r2SCAN+rVV10 run on P63/mmc Ti2AlN(0001) on C2/m NbAs2(10-1) finished: work of separation = 3.33 J/m², d_min (film–substrate) = 2.34 Å, work function difference (film minus the substrate) = -0.20 eV